Simulation summary

| Crystal | Space group | Case | Functional | Remark | Volume [Å³/atom] |
|---|---|---|---|---|---|
| FeRu3Al12 | Amm2 | -1.5% biaxial strain in the (001) plane | SevenNet-0 (machine-learned potential) | - | 16.3 |
| ordered Cu2Cd0.5Hg0.5SnTe4 | Amm2 | - | PET-OMAD-S (machine-learned potential) | - | 29.6 |
| Mn-Fe-Pt-Ni compound MnFe3PtNi3 | Imm2 | - | r²SCAN | - | 12.2 |
| Sc-Ru-Zn compound ScRuZn5 | P4/mmm | -1.2% biaxial strain in the (001) plane | r²SCAN | - | 16.5 |
| PbCa3O4 | Pm-3m | - | PBEsol+D3 | - | 14.6 |
| Ru-Fe-Ni-Al compound Ru2FeNiAl4 | P4mm | - | GGA-PBEsol | - | 12.4 |
| Ba2CoNiSb2 | P-6m2 | - | r²SCAN | doubtful | 28.9 |
| B5N4P | I-4m2 | - | GGA-PBEsol | - | 6.9 |